Calculated properties

Rh in place of one Al atom in the top plane of the Al/Ni-terminated NiAl(110) surface by rev-vdW-DF2 (remark: this method missed its lab check on pure metals) -> substitution energy E_sub (Rh on the Al site, elemental solid reference states) 1.46 eV, segregation energy ΔE_seg referenced to a like site 4.2 Å beneath the surface (negative values favour this site) 0.34 eV
amorphous In-Ga-Zn oxide (In:Ga:Zn = 3:1:1), O atom (neighbours Ga at 1.83 Å (which has 4 O), Zn at 2.02 Å (4 O), In at 2.22 Å (5 O), In at 2.41 Å (6 O); 3.08 Å from the defect) at an O vacancy (charge +2; the missing O was bonded to 2 In, 1 Ga and 1 Zn; nearest metals Zn at 2.1 Å, In at 2.5 Å, In at 2.5 Å, Ga at 2.7 Å and In at 3.5 Å) by HSE06 ΔSCF on r2SCAN geometries (remark: not checked against measurements; a learned potential made the glass; includes a lasting rearrangement of the glass; without the cell's charged background, about 0.2 eV higher per unit of positive charge) -> O 1s core-level binding energy shift relative to the O average in the defect-free film 0.37 eV
first transition state in the aqueous cleavage of the Hf-O bond of Hf(OH)3-OY(OH)2(H2O) (a cluster model of doped or mixed HfO2) by F⁻, 3 further explicit waters, etchant at 1 mol/L, a path on which the metal first binds the new group; at this point: Hf-F forms by ωB97M-V/SMD//B3LYP-D4 -> WBI(Hf–O_leaving) 0.53, IAO net charge q(Hf) of the central atom 1.76 e, q_IAO(leaving O) -0.83 e, forming-bond Hf–F Wiberg index 0.06
dried a-SiO2 with strained, exposed Si atoms and 1.4 free OH groups per nm², C atom (in C7H5CoO2; bonded to O and Co, and to O of the surface) of reacted CoCp(CO)2 (inserted into a surface Si-O bond), coverage 0.69 per nm² by PBEsol ΔSCF on r2SCAN+rVV10 geometries (remark: its lab check passed, but had no case like this; one small patch, and a learned potential made the glass; the surface is metastable, as it has a lower form; other products may be lower) -> C 1s binding energy (referenced to the vacuum level of the adsorbate-free surface, calibrated to one measured line) 293.58 eV